Simulation summary

At the r2SCAN level, TiCrGe (P-62m) shows a zz component of the Ti electric-field-gradient tensor in its principal axis system of -1.95 ×10²¹ V/m², a η_Q(Ti) of 0.75, a magnitude of the Ti quadrupole coupling constant of 11.6 MHz, a highest zero-field quadrupole resonance frequency of the Ti nuclei of 2.35 MHz, a zz component of the Cr electric-field-gradient tensor in its principal axis system of 1.11 ×10²¹ V/m² and a η_Q(Cr) of 0.49.
At the r2SCAN+rVV10 level, C14H12N4 (P-1) shows an electron density-of-states effective mass of 4.6 m0, a conduction band effective density of states N_c at room temperature of 2.5e+20 cm^-3, an E_CB2 − E_CB1 of 0.01 eV, a hole effective mass of 7.4 m0, a hole DOS effective mass of 7.2 m0 and an effective density of states in the valence band at room temperature of 4.9e+20 cm^-3.
According to r2SCAN, Ca3Ir2La2 (C2/m) (remark: metallic, and in good metals electrons carry most of the heat) has a K/μ of 1.87, a longitudinal wave velocity of 3.17 km s⁻¹, a shear-wave speed c_s of 1.77 km s⁻¹, a v_m of 1.97 km s⁻¹, a Debye temperature of 189 K and a glass limit of κ_lat of 0.39 W m-1 K-1.
According to r2SCAN, Au3Mg2Sn (P4/mmm) has a heat of formation of -0.39 eV atom⁻¹.
At the r2SCAN level, Au2Bi2Pd3 (C2/m) shows a first-neighbor distance r(Pd–Bi) of 2.76 Å and a first-neighbor distance r(Pd–Au) of 2.84 Å.
At the r2SCAN level, Hf4AlC2Bi (P-6m2) shows a free-carrier plasma frequency of 4.41 eV, a v_F,rms of 7.00 ×10⁵ m/s, a product of electrical resistivity ρ and carrier mean free path λ of 18.4 ×10⁻¹⁶ Ω m², a smallest principal plasma frequency of 1.66 eV, an ω_p,max of 5.27 eV and a ρλ product along the best axis of 13.1 ×10⁻¹⁶ Ω m².
According to r2SCAN, GaPt2Zr (P63/mmc) has a Pt 5d PDOS at E_F (states/eV/Pt atom) of 0.21, a Zr 4d PDOS at E_F (states/eV/Zr atom) of 0.79, a Ga 4s PDOS at E_F (states/eV/Ga atom) of 0.031 and a Ga 4p PDOS at E_F (states/eV/Ga atom) of 0.58.
At the r2SCAN level, LaFe2Ni3 (P6/mmm) shows a saturation magnetization of 0.93 T and a spin polarization P at the Fermi energy of -21 %.